{"compound": "pristine Ru(0001)", "system": "reaction [C6H6N]* + Hf(MeCp)2Me2 → Me* + [C6H6N]Hf(MeCp)2Me* (Hf(MeCp)2Me2 = dimethylbis(methylcyclopentadienyl)hafnium) at a full inhibitor layer of aniline (bound by aniline → C6H6N* + ½ H2; 1.9 per nm²), 1.57 nm² surface unit cell, gas-phase pressure of 10 Pa", "method": "transition-state theory on optB88-vdW//r2SCAN+rVV10", "remark": "not checked against measurements; an unconfirmed saddle; the product can fall back, so it assumes a further step that takes 1 s; with estimated vibrations", "common logarithm of the net per-site reaction rate in s⁻¹ at 150 °C, competition from other reactions ignored": 3.9, "common logarithm of the net per-site reaction rate in s⁻¹ at 250 °C, competition from other reactions ignored": 0.6, "common logarithm of the net per-site reaction rate in s⁻¹ at 350 °C, competition from other reactions ignored": -1.9}
{"compound": "pristine Cu(111)", "system": "reaction [C6H6N]* + AlCl3 → Cl* + [C6H6N]AlCl2 at a full inhibitor layer of aniline (bound by aniline → C6H6N* + ½ H2; 5.4 per nm²), less one molecule per cell,, 1.48 nm² surface unit cell, gas-phase pressure of 10 Pa", "method": "transition-state theory on optB88-vdW//r2SCAN+rVV10", "remark": "not checked against measurements; a lower path may exist; with estimated vibrations", "common logarithm of the net per-site reaction rate in s⁻¹ at 150 °C, competition from other reactions ignored": -1.9, "common logarithm of the net per-site reaction rate in s⁻¹ at 250 °C, competition from other reactions ignored": -1.3, "common logarithm of the net per-site reaction rate in s⁻¹ at 350 °C, competition from other reactions ignored": -1.0}
{"compound": "pristine W(110)", "system": "reaction [C5H14NSi]* + ZrCp(NMe2)3 → NMe2* + [C5H14NSi]Zr(C5H5)(NMe2)2* (ZrCp(NMe2)3 = (cyclopentadienyl)tris(dimethylamido)zirconium) at a full inhibitor layer of (dimethylamino)trimethylsilane (bound by SiMe3(NMe2) → SiC5H14N* + ½ H2; 2.0 per nm²), 1.48 nm² surface unit cell, gas-phase pressure of 10 Pa", "method": "transition-state theory on optB88-vdW//r2SCAN+rVV10", "remark": "not checked against measurements; from a constrained structure, not a true saddle; the final products' energy is unknown; with estimated vibrations", "common logarithm of the net per-site reaction rate in s⁻¹ at 150 °C, competition from other reactions ignored": -32.3, "common logarithm of the net per-site reaction rate in s⁻¹ at 250 °C, competition from other reactions ignored": -27.5, "common logarithm of the net per-site reaction rate in s⁻¹ at 350 °C, competition from other reactions ignored": -24.2}
{"compound": "a-Si3N4 slab terminated by NH2 (4.3 nm⁻²) and NH (4.3 nm⁻²)", "system": "reaction N-H* + HfCl4 → N-HfCl3* + HCl at a full inhibitor layer of pinacolborane (bound by HBpin + H* → BC6H12O2* + H2; 1.7 per nm²), 1.16 nm² surface unit cell, gas-phase pressure of 10 Pa", "method": "transition-state theory on ωB97M-V//r2SCAN+rVV10", "remark": "not checked against measurements; an unconfirmed saddle; its edge-sharing tetrahedra may be unusually reactive; one patch of a glass that a learned potential made; the separated products may be too high; the slab has a lower form; with estimated vibrations", "common logarithm of the net per-site reaction rate in s⁻¹ at 150 °C, competition from other reactions ignored": -4.5, "common logarithm of the net per-site reaction rate in s⁻¹ at 250 °C, competition from other reactions ignored": -1.2, "common logarithm of the net per-site reaction rate in s⁻¹ at 350 °C, competition from other reactions ignored": 1.1}
{"compound": "a-Si2N2O (NH2: 1.7 nm⁻², OH: 3.4 nm⁻², NH: 3.4 nm⁻²)", "system": "reaction N-H* + MoCl5 → N-MoCl4* + HCl, 1.18 nm² surface unit cell, gas-phase pressure of 10 Pa", "method": "transition-state theory on optB88-vdW//r2SCAN+rVV10", "remark": "r2SCAN+rVV10 missed its lab check on sticking probabilities; includes a surface proton's move; its edge-sharing tetrahedra may be unusually reactive; one patch of a glass that a learned potential made; the adsorbed by-product has given its proton to another atom; the slab has a lower form; with estimated vibrations", "common logarithm of the net per-site reaction rate in s⁻¹ at 150 °C, competition from other reactions ignored": 2.7, "common logarithm of the net per-site reaction rate in s⁻¹ at 250 °C, competition from other reactions ignored": 3.2, "common logarithm of the net per-site reaction rate in s⁻¹ at 350 °C, competition from other reactions ignored": 2.4, "common logarithm of the net per-site reaction rate in s⁻¹ at 450 °C, competition from other reactions ignored": 1.9}
{"compound": "amorphous HfO2 bearing 6.7 fluorine atoms per square nanometer", "system": "reaction Ru(tmm)(CO)3 → Ru(tmm)(CO)2* + CO (Ru(tmm)(CO)3 = tricarbonyl(trimethylenemethane)ruthenium), 1.19 nm² surface unit cell, gas-phase pressure of 10 Pa", "method": "transition-state theory on ωB97M-V//r2SCAN+rVV10", "remark": "r2SCAN+rVV10 missed its lab check on sticking probabilities; one patch of a glass that a learned potential made; the slab has a lower form", "common logarithm of the net per-site reaction rate in s⁻¹ at 150 °C, competition from other reactions ignored": -10.7, "common logarithm of the net per-site reaction rate in s⁻¹ at 250 °C, competition from other reactions ignored": -8.9, "common logarithm of the net per-site reaction rate in s⁻¹ at 350 °C, competition from other reactions ignored": -7.6, "common logarithm of the net per-site reaction rate in s⁻¹ at 450 °C, competition from other reactions ignored": -6.6}
{"compound": "(0001)-oriented hexagonal La2O3 with a hydroxyl-terminated surface carrying 10.0 OH sites per nm²", "system": "reaction Ru(tmm)(CO)3 → RuC7H6O3* (in which the surface's O-H bond parts; Ru(tmm)(CO)3 = tricarbonyl(trimethylenemethane)ruthenium) at a full inhibitor layer of butanethiol (bound by BuSH + OH* → C4H9S* + H2O; 5.8 per nm²), 1.20 nm² surface unit cell, gas-phase pressure of 10 Pa", "method": "transition-state theory on optB88-vdW//r2SCAN+rVV10", "remark": "not checked against measurements; from a constrained structure, not a true saddle; the final products' energy is unknown; the slab has a lower form; the surface has many forms, and lower ones may exist; with estimated vibrations", "common logarithm of the net per-site reaction rate in s⁻¹ at 150 °C, competition from other reactions ignored": -67.7, "common logarithm of the net per-site reaction rate in s⁻¹ at 250 °C, competition from other reactions ignored": -55.0, "common logarithm of the net per-site reaction rate in s⁻¹ at 350 °C, competition from other reactions ignored": -46.4}
{"compound": "amorphous MoO3 with 4.1 OH/nm² (model of the native oxide on Mo)", "system": "reaction O-H* + Hf(MeCp)2Me2 → O-Hf(MeCp)Me2* + MeCpH (Hf(MeCp)2Me2 = dimethylbis(methylcyclopentadienyl)hafnium), 1.46 nm² surface unit cell, gas-phase pressure of 10 Pa", "method": "transition-state theory on optB88-vdW//r2SCAN+rVV10", "remark": "r2SCAN+rVV10 missed its lab check on sticking probabilities; an upper limit; from a constrained structure, not a true saddle; one patch of a glass that a learned potential made; with estimated vibrations", "common logarithm of the net per-site reaction rate in s⁻¹ at 150 °C, competition from other reactions ignored": 1.8, "common logarithm of the net per-site reaction rate in s⁻¹ at 250 °C, competition from other reactions ignored": 1.1, "common logarithm of the net per-site reaction rate in s⁻¹ at 350 °C, competition from other reactions ignored": 0.7, "common logarithm of the net per-site reaction rate in s⁻¹ at 450 °C, competition from other reactions ignored": 0.4}
{"compound": "methylated amorphous SiO2 (a model of SiOCH), with 2.8 Si-CH3 and 1.4 OH per nm²", "system": "reaction O-[C3H9Si]* + Ir(MeCp)(chd) → O-Ir(chd)* + [C3H9Si]MeCp (Ir(MeCp)(chd) = (1,3-cyclohexadiene)(methylcyclopentadienyl)iridium) at a full inhibitor layer of (dimethylamino)trimethylsilane (bound by SiMe3(NMe2) + H* → SiC3H9* + C2H7N; 0.7 per nm²), 1.45 nm² cell, gas at 10 Pa", "method": "transition-state theory on HSE06-D3(BJ)//r2SCAN+rVV10", "remark": "not checked against measurements; a higher saddle may lie on the way; one patch of a glass that a learned potential made; the slab may have a lower form; with estimated vibrations", "common logarithm of the net per-site reaction rate in s⁻¹ at 150 °C, competition from other reactions ignored": -35.7, "common logarithm of the net per-site reaction rate in s⁻¹ at 250 °C, competition from other reactions ignored": -29.1, "common logarithm of the net per-site reaction rate in s⁻¹ at 350 °C, competition from other reactions ignored": -24.6}
{"compound": "disordered RuO2 adlayer on Ru(0001) with surface OH coverage of 3.8 per nm² (model of native RuOx on Ru)", "system": "reaction O-H* + Ru(EtCp)2 → O-Ru(EtCp)* + EtCpH (Ru(EtCp)2 = bis(ethylcyclopentadienyl)ruthenium) at a full inhibitor layer of butanethiol (bound by BuSH + OH* → C4H9S* + H2O; 3.8 per nm²), less one molecule per cell,, 1.57 nm² surface unit cell, gas-phase pressure of 10 Pa", "method": "transition-state theory on optB88-vdW//r2SCAN+rVV10", "remark": "not checked against measurements; a spectator ligand has slipped on or left its metal; an unconfirmed saddle; its electronic state is in doubt; one patch of a glass that a learned potential made; the reference layer relaxed to a lower form; with estimated vibrations", "common logarithm of the net per-site reaction rate in s⁻¹ at 150 °C, competition from other reactions ignored": -30.2, "common logarithm of the net per-site reaction rate in s⁻¹ at 250 °C, competition from other reactions ignored": -24.7, "common logarithm of the net per-site reaction rate in s⁻¹ at 350 °C, competition from other reactions ignored": -21.0}
{"compound": "bare TiN(100)", "system": "reaction Mo(CO)6 → Mo(CO)5* + CO* at a full inhibitor layer of hexafluoroacetylacetone (enol) (bound by Hhfac → C5HO2F6* + ½ H2; 2.8 per nm²), less one molecule per cell,, 1.78 nm² cell, gas at 10 Pa", "method": "transition-state theory on optB88-vdW//r2SCAN+rVV10", "remark": "not checked against measurements; its electronic state is in doubt; the product can fall back, so it assumes a further step that takes 1 s; with estimated vibrations", "common logarithm of the net per-site reaction rate in s⁻¹ at 150 °C, competition from other reactions ignored": -16.9, "common logarithm of the net per-site reaction rate in s⁻¹ at 250 °C, competition from other reactions ignored": -16.7, "common logarithm of the net per-site reaction rate in s⁻¹ at 350 °C, competition from other reactions ignored": -16.6}
{"compound": "pristine Mo(110)", "system": "reaction MoCl5 → MoCl4* + Cl* at a full inhibitor layer of FC6H4NH2 (bound by FC6H4NH2 → C6H5NF* + ½ H2; 2.6 per nm²), 1.54 nm² surface unit cell, gas-phase pressure of 10 Pa", "method": "transition-state theory on rev-vdW-DF2//r2SCAN+rVV10", "remark": "not checked against measurements; from a constrained structure, not a true saddle; other bonds change too; the adsorbed precursor is ionized, so this holds only at about one per cell; the inhibitors move aside, over an unknown barrier; with estimated vibrations", "common logarithm of the net per-site reaction rate in s⁻¹ at 250 °C, competition from other reactions ignored": 4.1, "common logarithm of the net per-site reaction rate in s⁻¹ at 400 °C, competition from other reactions ignored": 3.3, "common logarithm of the net per-site reaction rate in s⁻¹ at 550 °C, competition from other reactions ignored": 0.2}